DFT results

1. Re2SSe2Te (space group P-1): PET-OMat-S+D3(BJ) (machine-learned potential) lowest zone-center optical phonon frequency (negative if imaginary) 106.2 cm^-1
2. TiIr2RhAl4 (space group R-3m): PBEsol (remark: not the ground state) lowest zone-center optical phonon frequency (negative if imaginary) 81.87 cm^-1
3. CaCuIn (space group P-62m): PBEsol lowest zone-center optical phonon frequency (negative if imaginary) 81.70 cm^-1
4. MgCd2STe2 (space group Cm): PET-MAD-S 1.6 (machine-learned potential) lowest zone-center optical phonon frequency (negative if imaginary) 38.22 cm^-1
5. Hf4SnGe (space group P4/mcc): PBEsol lowest zone-center optical phonon frequency (negative if imaginary) 61.13 cm^-1
6. MgMnSi (space group P4/nmm): MACE-MPA-0 (machine-learned potential) lowest zone-center optical phonon frequency (negative if imaginary) 147.0 cm^-1
7. SrPtGa (space group P-6m2): PET-OMAD-S (machine-learned potential) lowest zone-center optical phonon frequency (negative if imaginary) 76.95 cm^-1
8. Ga2Al3As2Sb3 (space group R3m): PBEsol lowest zone-center optical phonon frequency (negative if imaginary) 35.40 cm^-1
9. Ba8Sr6Ir (space group R-3): PBEsol lowest zone-center optical phonon frequency (negative if imaginary) 39.58 cm^-1
10. BaPt4In6 (space group I-42m): PBEsol lowest zone-center optical phonon frequency (negative if imaginary) 50.05 cm^-1
11. Zn7Al (space group I4/mmm): PET-MAD-S 1.6 (machine-learned potential) lowest zone-center optical phonon frequency (negative if imaginary) 67.55 cm^-1
12. Ba4TeI4 (space group C2/m): r²SCAN lowest zone-center optical phonon frequency (negative if imaginary) 32.53 cm^-1
13. Hf4C2SbAs (space group P-6m2): PET-MAD-S 1.6 (machine-learned potential) lowest zone-center optical phonon frequency (negative if imaginary) 68.87 cm^-1
14. RuIr4Co3 (space group P4/mmm): PET-OMat-S (machine-learned potential) lowest zone-center optical phonon frequency (negative if imaginary) 67.48 cm^-1
15. Sc3Hf4Zr4 (space group Immm): PET-OMat-S (machine-learned potential) lowest zone-center optical phonon frequency (negative if imaginary) 26.01 cm^-1
16. Pd5Zn2Si (space group Pbam): PBEsol lowest zone-center optical phonon frequency (negative if imaginary) 58.41 cm^-1
17. Li2BaSrSb2 (space group P-3m1): PBEsol lowest zone-center optical phonon frequency (negative if imaginary) 65.51 cm^-1
18. Au6Zn8Ga (space group R-3): PBEsol lowest zone-center optical phonon frequency (negative if imaginary) 34.68 cm^-1
19. Ti2VO4 (space group Fdd2): r²SCAN (remark: doubtful) lowest zone-center optical phonon frequency (negative if imaginary) 121.1 cm^-1
20. InAu3Sn3 (space group R-3): PBEsol lowest zone-center optical phonon frequency (negative if imaginary) 17.26 cm^-1
21. Y3PtPd2In3 (space group P-62m): MACE-MPA-0 (machine-learned potential) lowest zone-center optical phonon frequency (negative if imaginary) 71.50 cm^-1
22. BaIrRhP2 (space group I-4m2): PBEsol lowest zone-center optical phonon frequency (negative if imaginary) 79.27 cm^-1
23. LaFe2AlO6 (space group Imm2): CHGNet 0.3.0 (machine-learned potential) lowest zone-center optical phonon frequency (negative if imaginary) 97.74 cm^-1
24. Na2TiTeO6 (space group R-3): MACE-MPA-0 (machine-learned potential) lowest zone-center optical phonon frequency (negative if imaginary) 47.69 cm^-1